Simulation summary

Task: estimate the TASK result for a Ga vacancy near the Al₂SiO₅/GaN(0001) interface (6.1 Å into the GaN from interface 1 (Ga-face (0001) GaN against Al₂SiO₅), site bonded to 4 N) (remark: one site in one model; one charge is only metastable; the defect moves or rebonds away from this site; not converged with the cell's size; the same calculation in HSE06 missed its lab check).
Answer: transition level above valence band of GaN (+4/+3) -0.47 eV

Q: What does TASK give for Ga replacing Si near the interface of SiO₂ on the polar GaN surfaces (interface 2, GaN (0001̄) (N face)/amorphous SiO₂, d = 1.3 Å into the SiO₂, site bonded to 1 N + 3 O atoms) (remark: one site in one model; a metastable level in HSE06; involves a charge at which the stack's own anions bond to each other; the same calculation in HSE06 missed its lab check)?
A: The transition level above valence band of GaN (+1/0) is 1.04 eV.

Q: What does TASK give for a complex of one oxygen vacancy and 2 hydrogen atoms near the interface of Al₂O₃ on GaN(0001) (Al₂O₃/GaN interface #1 (Ga-polar, (0001)), 1.1 Å on the amorphous Al₂O₃ side) (remark: one site in one model; the passivant doesn't stay bonded at the defect; includes a wider rearrangement of the stack; the same calculation in HSE06 missed its lab check)?
A: The transition level above valence band of GaN (+4/+2) is 0.19 eV.

Task: estimate the DFT-HSE06 result for a (V_N + 2H) defect near the interface of Si₃N₄ on the polar surfaces of GaN (Si₃N₄/GaN interface #1 (Ga-polar, (0001)), 1.5 Å on the amorphous Si₃N₄ side) (remark: one site in one model; a metastable level; its rebonding leaves an atom further out short of a bond; this method missed its lab check).
Answer: transition level above valence band of GaN (0/-1) 2.26 eV